First-principles data

formula, space group, case, method, remark, result
trigonal WMoS2Se2, P3m1, -, PBE+D3(BJ), -, average volume per atom 18.5 Å³ per atom
tetragonal Sr3Zr2O7, I4/mmm, -, GGA-PBE, doubtful, c-axis length 21.10 Å
orthorhombic In7AlAs8, Pmm2, -, r²SCAN, -, average volume per atom 27.7 Å³ per atom
ZnWO4, P2/c, -0.75% uniaxial strain along [100], HSE06@PBE, -, calculated Eg (direct) 4.760 eV
tetragonal TlAg2PS4, I-42m, same cell size and shape as KAg2PS4, GGA-PBEsol, -, calculated Eg (direct) 1.801 eV
wurtzite GaSb, P6_3mc, -, r²SCAN, -, average volume per atom 28.9 Å³ per atom
monoclinic Pb3ZrTi2O9, Pm, -1.5% axial strain in the [010] direction, GGA-PBEsol, -, calculated Eg (direct) 2.246 eV
tetragonal MnCo7, P4/mmm, "uniaxial ε_[100] = +4.5%, ε⊥ = 0", MEAM (force field), -, elastic strain energy 17.67 meV atom⁻¹; applied uniaxial stress (σ > 0 for tension) 10.91 GPa
tetragonal TiNbCo6, P4/mmm, -, GGA-PBE, -, total magnetic moment per atom 0.53 Bohr magnetons per atom
tetragonal HfTiO4, I4_1md, (001) plane strained biaxially by +0.75%, DFT-LDA, -, mh* (harmonic average over directions) 2.268 m_0; elastic strain energy 1.580 meV atom⁻¹; direction-averaged in-plane stress σip (positive for tension) 2.959 GPa
orthorhombic GeSi2O6, C222, "+1% (001) biaxial strain, out-of-plane dimension fixed", DFT-LDA, -, calculated band gap 4.51 eV
hexagonal WN, P6_3/mmc, "+3% (0001) biaxial strain, out-of-plane dimension fixed", GGA-PBE, -, N(E) within ~0.2 eV of EF 0.351 states/eV per atom; elastic strain energy 45.25 meV atom⁻¹; direction-averaged in-plane stress σip (positive for tension) 22.88 GPa
trigonal MoReS2Te2, P3m1, (0001) plane strained biaxially by -4.5%, PBE+D3(BJ), -, strain component in the direction normal to (0001) 3.151 %
tetragonal SrCaGaTaO6, I-4, "+3.6% (001) biaxial strain, out-of-plane dimension fixed", r²SCAN, -, elastic strain energy 32.96 meV atom⁻¹; direction-averaged in-plane stress σip (positive for tension) 11.52 GPa
tetragonal Ba2TiSnO6, P4/mmm, +2% axial strain in the [001] direction, r²SCAN, -, lattice constant a 5.716 Å; c-axis length 4.160 Å; density ρ 6.563 g/cm³; mean nearest-neighbour distance 2.180 Å; minimum first-shell distance around O 1.970 Å; first-shell O bond distance (max.) 2.080 Å
SrPd2Ga2, I4/mmm, -, MACE-MPA-0 (machine-learned potential), without LO-TO splitting, highest-frequency Γ mode without LO–TO splitting 172 cm^-1